crystal; space group; system; theory; remark; a_iso(⁷³Ge) [MHz]; ⁷³Ge dipolar hyperfine constant T (A∥ = a_iso + 2T) [MHz]
diamond-cubic Ge; Fd-3m; N on Ge's site next to Si on Ge's site, at the measured lattice, charge 0, spin 1/2, about Cs symmetry, nucleus: Ge with 4 Ge at 2.45 Å, 6.16 Å from the atom with the most spin; HSE06 hybrid DFT; the isotropic part lacks core polarization; -9.62; -1.08